formula	symmetry	functional	average electron effective mass [m_0]
trigonal SrHgNpI₆	P312	r²SCAN+rVV10	12.00